Calculated properties

DFT (LDA) gives TiVO$_{4}$ (space group No. 113) ((001) plane strained biaxially by +1.5%) a magnetic moment of 0.16 μ_B/atom.